When an O vacancy near the interface of amorphous Al2O3 on amorphous SiO2 (2.1 Å into the amorphous Al2O3 from interface 2, at a site bonded to 3 Al) is calculated with HSE06 (remark: one site in one model; a metastable level; the glass itself may hold the carrier; this method missed its lab check; includes rebonding), the vertical level above valence band of amorphous Al2O3 (charge -1 to -2) is 6.24 eV, the relaxation energy after the vertical transition (charge -1 to -2) is 1.09 eV, the vertical level above valence band of amorphous Al2O3 (charge -2 to -1) is 3.86 eV, the relaxation energy after the vertical transition (charge -2 to -1) is 1.30 eV and the mass-weighted displacement ΔQ between the charge states (-1/-2) is 4.1 amu^½ Å.